Calculated properties

We ran r2SCAN+rVV10 on wz-Al₀.₇₅Sc₀.₂₅N:Mg,Si with 2.08% Mg and 2.08% Si as percentages of all cation sites (zero stress, one Al₃₄Sc₁₂SiMgN₄₈ special quasirandom structure (SQS)) (remark: this method missed its lab check) and found that its thickness coupling coefficient kt² is 15.1 %.
When the reaction Mo(PhEt)(PhEt·H)* + H2 → MoH(PhEt)(PhEt·H)* + H* (with that H on an atom that held the fragment) on amorphous SiO2 with 4.1 OH per nm², carrying the product of O-H* + Mo(PhEt)2 → O-Mo(PhEt)(PhEt·H)* (in-plane cell area 1.45 nm², pressure of the gas 10 Pa) is calculated with transition-state theory on r2SCAN+rVV10 (remark: not checked against measurements; a by-product's leaving isn't counted; a lower path may exist; a product has no bond to the surface, and might desorb; a structure isn't fully relaxed; one patch of a glass that a learned potential made; other bonds change too; the precursor's own reaction is doubtful; the product can fall back, so it assumes a further step that takes 1 s; the saddle covers only part of the step; the slab has a lower form), the log10 of the net rate per site in s⁻¹ at 150 °C, for this reaction in the absence of competing ones is -10.4, the log10 of the net rate per site in s⁻¹ at 250 °C, for this reaction in the absence of competing ones is -10.4, the log10 of the net rate per site in s⁻¹ at 350 °C, for this reaction in the absence of competing ones is -10.5 and the log10 of the net rate per site in s⁻¹ at 450 °C, for this reaction in the absence of competing ones is -10.5.
We ran r2SCAN meta-GGA on aluminum substituting for zinc complexed with the oxygen vacancy in indium gallium zinc oxide in P2/m (cation-ordered cell, O site with 3 In + 1 Zn neighbours and average bond length 2.12 Å, M = 0 μB at charge +3, M = 1 μB at charge +2) (remark: one charge is never the lowest (negative U); the pair isn't bound at some charges; such barriers missed their lab check, and real ones can be far lower) and found that its classical hole-capture energy barrier from the crossing of the configuration-coordinate curves, initial charge +2 is 0.10 eV.
When monoclinic (P21/c) ZrO2 with Gd on 12.5% of the cation sites and compensating vacancies on 3.12% of the O sites (clamped to the polar phase's (111) plane at +2% biaxial strain, in its own lowest orientation, one quasi-random Zr28Gd4O62 cell) is calculated with HSE06 on r2SCAN+rVV10 geometries (remark: not checked against measurements; 4f levels left out), the computed band-gap energy (counting any defect levels) is 5.11 eV.
When a Mg atom (in C5H5Mg; bonded to 5 C, and to 3 O of the surface) of the adsorbed product of the step O-H* + MgCp2 → O-Mg(C5H5)* + CpH on OH-terminated MgO(111) with a bridging OH density of 13.1 nm⁻² (adsorbate coverage of 1.09 per nm²) is calculated with r2SCAN ΔSCF on r2SCAN+rVV10 geometries (remark: not checked against measurements; the product may have lower forms), the core-level Mg 2p3/2 binding-energy shift (relative to Mg bonded to 10 C in gaseous MgCp2) is -3.95 eV, the initial-state part of the Mg 2p3/2 shift (relative to Mg bonded to 10 C in gaseous MgCp2) is -3.32 eV and the final-state (screening) part of the Mg 2p3/2 shift (relative to Mg bonded to 10 C in gaseous MgCp2) is -0.63 eV.
We ran PBEsol ΔSCF on r2SCAN+rVV10 geometries on a C atom (bonded to O and Co; one of 2 alike) of intact adsorbed CoCp(CO)2 on clean α-Al₂O₃(0001) (adsorbate coverage of 0.73 per nm²) (remark: not checked against measurements; less sure, as electrons probably drifted into a level that the hole pulls down) and found that its core-level C 1s binding-energy shift (relative to C bonded to O and Co in gaseous CoCp(CO)2) is 0.41 eV.
We ran r2SCAN meta-GGA on gallium sesquioxide in C2/m (β-gallia-type structure, axes b < c < a, β = 104°, in hydrostatic tension) (remark: past the peak, where the crystal may have given way; past the first instability in r2SCAN) and found that its bond distance r_Ga–O (bond with the largest elongation, mean linear strain 5%) is 3.006 angstrom.
We ran rev-vdW-DF2 on RuOF* dissociation to RuO* + F* at the (0001) surface of ruthenium (remark: this method missed its lab check) and found that its energy barrier for the surface reaction from the adsorbed initial state is 0.83 eV.
We ran rev-vdW-DF2 on the C₂H₅* fragmentation step giving CH₃* + CH₂* on an Mo(321) slab (remark: this method missed its lab check) and found that its energy barrier for the surface reaction from the adsorbed initial state is 1.37 eV.
We ran LAK with a full core hole on r2SCAN geometries on an O atom (of a hydroxyl; neighbours Zn at 2.14 Å (which has 5 O), In at 2.18 Å (6 O), In at 2.37 Å (6 O); H at 0.967 Å; 0.97 Å from the defect) at interstitial H (charge +1; as a hydroxyl; nearest metals Zn at 2.5 Å, Zn at 2.6 Å, In at 2.7 Å, In at 2.8 Å and Ga at 2.9 Å) in amorphous In-Ga-Zn-O (In:Ga:Zn = 1:1:2) (broadening = 1 eV, energy calibrated to expt. ZnO peak) (remark: not checked against measurements; a learned potential made the glass; includes a lasting rearrangement of the glass) and found that its σ_peak (O K-edge absorption, 1st of 3 peaks) is 1.24 Mb, its O K-edge XAS intensity at the top of peak 2 of 3 (as a cross section) is 0.86 Mb and its O K-edge NEXAFS cross section at the 3rd of 3 maxima is 0.44 Mb.
When the initial uptake of tricarbonyl(2,3-dimethylbutadiene)ruthenium after the inhibitor aniline (100 Pa; a full layer wherever it stays) on bare Ru(0001) versus methylated amorphous SiO2 (a model of SiOCH), with 2.8 Si-CH3 and 1.4 OH per nm² (precursor at 10 Pa) is calculated with transition-state theory on optB88-vdW//r2SCAN+rVV10 (no better than guessing on published processes) (remark: r2SCAN+rVV10 missed its lab check on sticking probabilities; first steps on ideal surfaces, not a film's selectivity; one patch of a glass that a learned potential made; the limits are for a further step that takes 1 s or no time; the slab may have a lower form; this approach missed its lab check on selectivity; uptake on Ru(0001) may be too high; uptake on SiOCH is rough), the lower limit of log10 r_uptake(Ru(0001)) − log10 r_uptake(SiOCH) at 250 °C is 9.7, the lower limit of log10 r_uptake(Ru(0001)) − log10 r_uptake(SiOCH) at 350 °C is 9.2, the upper limit of the log10 uptake-rate ratio Ru(0001)/SiOCH at 250 °C is 11.5 and the upper limit of the log10 uptake-rate ratio Ru(0001)/SiOCH at 350 °C is 11.7.
We ran B2GP-PLYP-D3(BJ)//ωB97X-D3(BJ) on the gas-phase dissociative ionization e⁻ + SiH2Me → SiH2⁺ + CH3 + 2 e⁻ (remark: not checked against measurements) and found that its thermochemical threshold at 0 K is 11.68 eV.
When solid Al2(C5H12N2)(Me)4 (molecular solid, space group: P2/c, formula units per primitive cell: 2) is calculated with rev-vdW-DF2 (remark: this method missed its lab check on differences between like compounds; melting and decomposition are ignored; this method overstates metal-organics' vapor pressures, on average over tenfold; this functional's sublimation energies depend on the pseudopotentials), the decadic logarithm of the saturation pressure p_sat in Pa at 25 °C is -1.9, the decadic logarithm of the saturation pressure p_sat in Pa at 50 °C is -0.5, the decadic logarithm of the saturation pressure p_sat in Pa at 100 °C is 1.7, the decadic logarithm of the saturation pressure p_sat in Pa at 150 °C is 3.4 and the T_subl at p_sat = 1 Torr is 383 K.
When the oxygen vacancy complexed with the oxygen vacancy in o-hafnium(IV) oxide in Pca2₁ (charge +1, spin 1/2, on the O site with 3 Hf at a mean 2.10 Å and the O site with 4 Hf at a mean 2.18 Å, about C1 symmetry, nucleus: Hf with 5 O at 2.01 to 2.20 Å, 3.92 Å from the atom with the most spin) is calculated with DD-PBE0 on HSE06 geometries (remark: the electron may be partly the host's own), the Voronoi atomic spin population ρ is 0.156 electrons.
We ran r2SCAN+rVV10 on Al_2 on Si(111) terminated with 1 ML CH₃, counted as one CH₃ per top Si atom (non-reacted adsorption configuration) (remark: this method missed its lab check) and found that its energy of the heaped or upright form less the flat-lying form is 0.15 eV.
When (2,4-dimethylpentadienyl)(ethylcyclopentadienyl)ruthenium adsorbed on a full inhibitor layer of acetic acid (bound by AcOH + NH2* → C2H3O2* + NH3; 4.3 per nm²) on a-Si₃N₄ with 4.3 NH₂/nm² and 4.3 NH/nm² (supercell area of 1.16 nm²) is calculated with transition-state theory on ωB97M-V//r2SCAN+rVV10 (remark: not checked against measurements; one patch of a glass that a learned potential made; the slab has a lower form; with estimated vibrations), the Arrhenius Ea for molecular desorption at 250 °C is 0.99 eV, the log10 of the first-order rate constant for molecular desorption in s⁻¹ at 150 °C is 7.1, the log10 of the first-order rate constant for molecular desorption in s⁻¹ at 250 °C is 9.3 and the log10 of the first-order rate constant for molecular desorption in s⁻¹ at 350 °C is 10.9.